Calculated properties

- NH$_{2}$/H-terminated AlN(10-10) (one NH$_{2}$ on each surface Al, one H on each surface N), band of the Al-N stretch of NH2 bonded to Al (mixed with the motion of the slab's own bonds; the lower in wavenumber of 2 such; 5 modes per cell) at the reacting site before the step N-H* + MoO2Cl2 → N-MoO2Cl* + HCl, 0.9 nm² cell: DFT-PBEsol (remark: not checked against measurements; rough, from few k-points) I$_{IR}$ per cell (in-plane, x + y) 27 km/mol
- Si(100)-2×1 saturated with one OH and one H per dimer (OH groups aligned on one side of the row), band of the rock of CH3 bonded to C (mixed with the rock of CH3 bonded to N; the highest in wavenumber of 3 such; 2 modes per cell) at the reacting site after the step O-H* + Hf(NEtMe)4 → O-Hf(NEtMe)3* + HNEtMe, 1.2 nm² cell: r²SCAN+rVV10 (remark: the product may have lower forms) harmonic wavenumber of the lowest mode in the band 1088 1/cm, harmonic wavenumber of the highest mode in the band 1106 1/cm, harmonic vibrational frequency for an electric field normal to the surface 1098 1/cm, harmonic frequency ω as probed by a surface-parallel IR field 1104 1/cm
- Br-exchanged Ge(110):H (one H per top Ge atom) with 0.7 H per nm² converted to Br, removal of one surface atom as GeBr(g), 1.36 nm² cell: rev-vdW-DF2//r²SCAN+rVV10 (remark: not checked against measurements; an upper bound) E$_{removal}$ (easiest site found, any ligands from the surface) 3.91 eV
- Ta in Im-3m, randomly distributed Sb_Ta substitutional defects, 3.0 per 100 lattice sites: r²SCAN on PBEsol geometries DOS at E$_{F}$ 1.1 states/(eV atom)
- CaF2 in Fm-3m, cleavage on the (100) plane, fluorite-type structure, with a stepped cut in a cell of 3.84 × 7.69 Å: PBEsol on rescaled r²SCAN geometries (remark: not checked against measurements; may depend on the slab's thickness) relaxed cleavage energy (sum over both faces, most stable structure found in r2SCAN) 1.645 J/m²
- bixbyite Sc$_{2}$O$_{3}$, Sc-site Ru, on the 8a site with 6 O neighbours at a mean 2.12 Å: G0W0@r²SCAN + r²SCAN relaxation energies (remark: less sure for a partly filled d or f shell; the host's gap may be too narrow; not converged with the cell's size; not checked against measurements) acceptor ionization energy (0/−) 4.09 eV
- Rh(111)/double-layer graphene coincidence interface containing Mg, one solute atom per 0.81 nm², matched at 13:16 surface cells, rotated by 13.9°, graphene strained by -1.6% and -1.6%: RPBE+D4 (remark: not checked against measurements; an idealized interface, with no sites tried inside the graphene; its dispersion energy is unsure; its electronic state is unsure) minimum segregation energy over all sites, relative to a substitutional site in bulk Rh (negative if bound) -1.24 eV
- amorphous In-Ga-O with In:Ga = 1:2, Ga atom (neighbours O at 1.81, 1.87, 1.92, 2.08 and 2.08 Å; nearest metal In at 3.06 Å; 2.73 Å from the defect) at interstitial H (charge +1; as a hydroxyl; nearest metals In at 2.5 Å, In at 2.5 Å, In at 2.7 Å, Ga at 2.7 Å and Ga at 2.7 Å): DFT-r2SCAN (remark: such values missed their lab check; a learned potential made the glass) ⁷¹Ga quadrupole coupling C_Q (eQV_zz/h) 21.3 MHz, asymmetry parameter η of the electric field gradient tensor 0.88
- c-In$_{2}$O$_{3}$, In-site Sn complexed with interstitial O, charge 0, spin 1/2, on the In site with 6 O at a mean 2.19 Å, about C1 symmetry, nucleus: In with 6 O at 2.12 to 2.28 Å, 2.53 Å from the atom with the most spin: r²SCAN on HSE06 geometries (remark: this charge is never the stable one; the isotropic part lacks core polarization) indium-115 isotropic HFC constant -103 MHz, anisotropic ¹¹⁵In hyperfine interaction constant b (A∥ = a + 2b) 3.07 MHz
- m-HfO$_{2}$(-111) (clean), reaction WF6 → WF5* + F* (dissociative adsorption), 1.31 nm² cell: transition-state theory on HSE06-D3(BJ)//r²SCAN+rVV10 (remark: r2SCAN+rVV10 missed its lab check on barriers) log10 of the rate constant in s⁻¹ from the adsorbed state at 100 °C 8.9, log10 of the rate constant in s⁻¹ from the adsorbed state at 200 °C 9.7, log10 of the rate constant in s⁻¹ from the adsorbed state at 300 °C 10.3, log10 of the rate constant in s⁻¹ from the adsorbed state at 400 °C 10.6
- monoclinic HfO$_{2}$(001) slab supported on non-crystalline SiO$_{2}$, Hf atom (bonded to 6 O at 2.05 to 2.25 Å; 2.2 Å from the defect's centre; 4.1 Å into the monoclinic HfO2 from the interface) at an O vacancy (charge +1; spin moment 1 μB; 5.9 Å into the monoclinic HfO2 from the interface) in a stack: DFT-HSE06 (remark: one small model of the interface) IAO partial charge on Hf in the ground state 1.42 e
- amorphous Si$_{52}$N$_{56}$H$_{16}$ (a model of Si-rich SiN:H at 13 at.% H concentration), reaction Si-H + HCl → Si-Cl + H2 of one molecule with one Si-H bond, at one 1.48 Å bond picked for a low transition state, with the attacked Si bonded to 1 H and 3 N, and the leaving H to 1 Si: r²SCAN+rVV10 (remark: this method missed its lab check on reaction energies; the glass is a bond-switching model) reaction free energy ΔG (T = 25 °C, p = 1 bar for each gas, byproduct desorbed into the gas) -0.80 eV, reaction free energy ΔG (T = 400 °C, p = 1 bar for each gas, byproduct desorbed into the gas) -0.71 eV, reaction free energy ΔG (T = 900 °C, p = 1 bar for each gas, byproduct desorbed into the gas) -0.61 eV
- 4H-SiC, C-site Cl complexed with Si-site Ga, 4H polytype, charge -1, spin 1/2, on the hexagonal site of C and the hexagonal site of Si, about C1 symmetry: r²SCAN on HSE06 geometries total spin population on the C atoms 0.32 electrons, total spin population on the Cl atoms 0.02 electrons, total spin population on the Ga atoms 0.00 electrons, total spin population on the Si atoms 0.66 electrons
- amorphous oxide with a metal composition of In:Ga:Zn = 2:3:1, O atom (bonded to 1 In, 1 Ga and 1 Zn; 3.63 Å from the defect) at an O vacancy (charge +2; the missing O was bonded to 1 In and 2 Ga; nearest metals Ga at 1.9 Å, In at 2.0 Å, Ga at 2.2 Å, In at 2.9 Å and Ga at 3.6 Å): LAK on r²SCAN geometries (remark: such values missed their lab check; a learned potential made the glass; includes a lasting rearrangement of the glass) C_Q(¹⁷O) 4.57 MHz
- TiC in Fm-3m, nitrogen trapped by the carbon vacancy: RPBE on rescaled r²SCAN geometries (remark: not checked against measurements; the lowest interstitial has a host atom off its site, which may take a high barrier to reach; in the undisturbed crystal it would dissolve less, bind to vacancies much more strongly and perhaps move faster) log₁₀ c$_{v}$ for 50% N trapping at 100 °C (c$_{v}$ in vacancies per host atom) -47.2, log₁₀ c$_{v}$ for 50% N trapping at 400 °C (c$_{v}$ in vacancies per host atom) -25.7, log₁₀ c$_{v}$ for 50% N trapping at 800 °C (c$_{v}$ in vacancies per host atom) -15.7
- dimerized Si$_{0.5}$Ge$_{0.5}$(100) (2×1) with one H adsorbed on every dimer atom, recoil ejection of SiH from the surface, kick 50° from the outward normal at a random open azimuth to the group SiH as a whole, which has 3 Si-Ge bonds to the surface and whose Si lies 1.47 Å below the highest atom, 1.22 nm² cell at 0 K, one trajectory after a recoil of 8.626 eV, the departing fragment being the kicked atoms with any ligands that hung on them, less any that have broken away: r²SCAN molecular dynamics m$_{sph}$ of the departing fragment at t = 10.83 fs 0.00 μB, m$_{sph}$ of the departing fragment at t = 23.6 fs 0.00 μB, m$_{sph}$ of the departing fragment at t = 40.92 fs 0.01 μB, m$_{sph}$ of the departing fragment at t = 62.96 fs 0.14 μB, m$_{sph}$ of the departing fragment at t = 86.08 fs 0.15 μB, m$_{sph}$ of the departing fragment at t = 110.96 fs 0.17 μB
- Fe_3 on the Ru(0001) surface with θ_H = 1 ML in fcc hollows, lowest form found, including any reaction with the surface: r²SCAN+rVV10 (remark: this method missed its lab check; it reacts with the surface, and a lower structure may well be missing) average adatom–adatom binding energy per atom of the cluster, isolated-adatom reference (positive = attractive) 0.74 eV, energy per atom relative to the bulk metal 0.84 eV, E$_{b}$/n relative to isolated gas-phase atoms (positive = bound) 4.04 eV
- zero-bias junction of FE Hf$_{0.5}$Zr$_{0.5}$O$_{2}$(001) (Pca2_1) with O-terminated IrO$_{2}$(100) on both sides, 8 cation planes thick, ordered alloy, rutile IrO2 strained to fit the film, abrupt single-domain model, polarization counted from cubic fluorite, with 1/2 O removed for each outermost cation at its top interface, polarized away from the top interface: TASK on r²SCAN+rVV10 geometries (remark: the same calculation in HSE06 missed its lab check) electron barrier Φ$_{e}$ at the interface with negative bound polarization charge 2.87 eV, n-type Schottky barrier with polarisation pointing towards the interface 1.89 eV, p-type Schottky barrier with polarisation pointing away from the interface 2.45 eV, φ$_{Bp}$ at the interface where P points from the film into the electrode 3.43 eV
- intragranular diffusion of Si in bulk Ir: RPBE (remark: the same calculation in r2SCAN missed its lab check) activation energy of diffusion, E$_{a}$, with any defect formation energy included 2.99 eV
- the gas-phase protolysis Al(CH3CH(CH3)O)(CH3)2 + CH3OH → Al(CH3CH(CH3)O)(CH3O)(CH3) + CH4: r²SCAN-D4//ωB97X-D3(BJ) (remark: the same calculation in ωB97M-V missed its lab check on activation energies) activation enthalpy ΔH‡ at 298 K for the singlet pathway from isolated reactants -33.8 kJ/mol
- polar orthorhombic (Pca21) Hf$_{0.25}$Zr$_{0.75}$O$_{2}$ with Mg on 3.12% of the cation sites and compensating vacancies on 1.56% of the O sites, stress-free, one quasi-random Zr24Hf7MgO63 cell, single domain, axis 1 the long one and 3 along the polarization as counted from fluorite: DFT (LDA) (remark: not checked against measurements) piezoelectric constant e$_{33}$ -1.54 C m⁻², piezoelectric constant e$_{31}$ -0.99 C m⁻², piezoelectric constant e$_{32}$ -1.57 C m⁻², piezoelectric constant e$_{15}$ -0.15 C m⁻², piezoelectric constant e$_{24}$ 0.76 C m⁻²
- zero-bias junction of FE Hf$_{0.5}$Zr$_{0.5}$O$_{2}$(001) (Pca2_1) with Ti-terminated TiN(111) on both sides, 8 cation planes thick, ordered alloy, rock-salt TiN strained to fit the film, abrupt single-domain model, polarization counted from cubic fluorite, with 1/2 H added for each outermost cation at its top interface, polarized away from the top interface: TASK on r²SCAN+rVV10 geometries (remark: not checked against measurements; the film became distorted at an interface; the reference film became distorted at an interface) change in conduction band offset at the top electrode relative to the stoichiometric interface 0.05 eV
- amorphous Ga-Zn-O with Ga:Zn = 5:1, Ga atom (bonded to 5 O at 1.86 to 2.13 Å) (the lower in coupling of 2 such), defect-free, quenched sample 8: LAK on r²SCAN geometries (remark: such values missed their lab check; a learned potential made the glass) ⁷¹Ga quadrupole coupling C_Q (eQV_zz/h) -16.5 MHz
- net deposition reaction Ni(CH$_{2}$CHCH$_{2}$)$_{2}$ (g) + 3 Al(CH$_{3}$)$_{3}$ (g) -> NiAl (s) + 2 Al(CH$_{2}$CHCH$_{2}$)(CH$_{3}$)$_{2}$ (g) + 5 CH$_{3}$ (g): r²SCAN+rVV10//rev-vdW-DF2 (remark: this method missed its lab check, putting depositions too far uphill) ΔE$_{el}$ for the reaction 5.86 eV, reaction free energy at 200 °C with each gas at 1 bar 3.59 eV, reaction free energy at 300 °C with each gas at 1 bar 3.20 eV, reaction free energy at 400 °C with each gas at 1 bar 2.80 eV
- Si2N2O in Cmc21, B on Si's site next to C on N's site, in its lowest form at each charge: DD-r²SCAN (remark: not checked against measurements) relaxation volume ΔV$_{rel}$ of the -1 charge state, Fermi energy at the valence band edge -1.3 Å³, relaxation volume for q = -1, E$_{F}$ at the CBM -11.5 Å³
- gas-phase abstraction Ni(Me-amd)2 + OH → Ni(CH3NC(CH3)NCH2)(Me-amd) + H2O, Me-amd: N,N'-dimethylacetamidinate: PW6B95-D3(BJ)//ωB97X-D3(BJ) (remark: the same calculation in ωB97M-V missed its lab check on transition metals' reaction enthalpies; spin-contaminated) ΔH of reaction at 298 K -149.4 kJ/mol
- intermediate of the gas-phase protolysis Pt(acac)2 + (CH3)3CNH2 → Pt((CH3)3CNH)(acac) + Hacac, singlet, whose only reacting bonds are the old H-N and the new Pt-N, off the path; Hacac: acetylacetone (enol), acac: acetylacetonate: r²SCAN-D4//ωB97X-D3(BJ) (remark: not checked against measurements) relative enthalpy ΔH at 298 K (isolated reactants taken as zero) -62.9 kJ/mol
- amorphous oxide with a metal composition of In:Ga:Zn = 1:2:1, In atom (bonded to 6 O; to 5 O without the defect; 3.86 Å from the defect) at interstitial H (charge -1; as a hydroxyl; nearest metals Ga at 2.4 Å, Ga at 2.5 Å, In at 3.1 Å, Ga at 3.3 Å and Ga at 3.3 Å): DFT-r2SCAN (remark: such values missed their lab check, which had only other elements; a learned potential made the glass; metals trap two of the electrons, and in HSE06 such forms are almost never as stable as charge +1; includes a lasting rearrangement of the glass) ¹¹⁵In NQCC (C_Q) -165 MHz, asymmetry parameter η of the electric field gradient tensor 0.16
- (110) CuCl, ligand transfer Cl* + HI → I* + HCl, which hands I to a top Cu atom (originally bonded to 3 Cl), 1.60 nm² cell: transition-state theory on rev-vdW-DF2//r²SCAN+rVV10 (remark: r2SCAN+rVV10 missed its lab check on barriers; a lower path may exist; the whole slab distorted, so it may not be the real surface) log10(rate/s⁻¹) per free site, from the gas at 1 Torr and 150 °C 3.3, log10(rate/s⁻¹) per free site, from the gas at 1 Torr and 250 °C 3.0, log10(rate/s⁻¹) per free site, from the gas at 1 Torr and 350 °C 2.8, log10 of the rate constant (s⁻¹) from the adsorbed state at 150 °C 9.5, log10 of the rate constant (s⁻¹) from the adsorbed state at 250 °C 9.9, log10 of the rate constant (s⁻¹) from the adsorbed state at 350 °C 10.2
- tetragonal BaTiO$_{3}$, Ti-site Mn: DFT-HSE06 (remark: the perfect host is probably unstable at 0 K; less sure for a partly filled d or f shell; the host's gap is unsure; this method missed its lab check) donor level (+/0) above E$_{v}$ 0.36 eV, donor ionization energy (+/0) 2.99 eV, acceptor ionization energy (0/−) 1.50 eV, acceptor level (0/−) below E$_{c}$ 1.85 eV, double acceptor level (−/2−) above E$_{v}$ 2.02 eV, double acceptor level (−/2−) below E$_{c}$ 1.32 eV
- reactant complex of the gas-phase protolysis TiCp(OH)Cl2 + H2O → TiCp(OH)2Cl + HCl, singlet: PW6B95-D3(BJ)//ωB97X-D3(BJ) (remark: not checked against measurements) relative enthalpy ΔH at 298 K (isolated reactants taken as zero) -32.2 kJ/mol
- GaN(10-10) (clean surface), etch step *GaBr + HBr(g) → *GaBr-Br + H (on 1 N), where Br is shared with Ga (HBr splitting its H-Br bond; once the site has reacted with 1 HBr), 0.99 nm² cell: rev-vdW-DF2//r²SCAN+rVV10 (remark: not checked against measurements) E$_{ads}$ = E(surface + reactant) − E(surface) − E(reactant) -0.75 eV